Q: What does WC give for neutral tantalum on the arsenic site (Ta_As) (next to 4 As, 4 Ta and 1 V) in TaVSi₂As₂ [P4mm] (periodic cell with 24 atoms)?
A: The average DOS within approximately ±0.4 eV of the Fermi level is 0.364 states/eV per atom.

Task: estimate the r2SCAN+D3(BJ) result for a neutral nitrogen vacancy (V_N) (site 3 of 4) in TaMo₄CN₄ [P3m1] (periodic cell with 40 atoms).
Answer: average DOS within approximately ±0.4 eV of the Fermi level 0.355 states/eV per atom

Q: What does HSE06 give for BaY2O4 [Fd-3m]?
A: The E_form is -3.42 eV atom⁻¹.

Task: estimate the r²SCAN result for the (110) surface of TiTa2Nb2 [C2/m] (8.7 Å film).
Answer: work function Φ 3.96 eV

Q: What does HISS give for Mn₃Re₃Cd₂Ge₄ [Cmmm]?
A: The atomic volume is 18.0 Å³ per atom.

Task: estimate the rev-vdW-DF2 result for the (100) face of IrRh₂Zn [I4̄m2] (t_film = 3.8 Å).
Answer: calculated band gap Eg 0.00 eV

Q: What does r²SCAN give for Fe₆NiPt [P4/mmm]?
A: The atomic volume is 12.3 Å³ per atom.

Task: estimate the LDA result for the (100) face of CaCo₂As₂ [P4/nmm] (t_film = 6.1 Å).
Answer: average DOS within approximately ±0.2 eV of the Fermi level 0.818 states/eV per atom and highest spin magnetic moment among all atomic sites 0.003 μ_B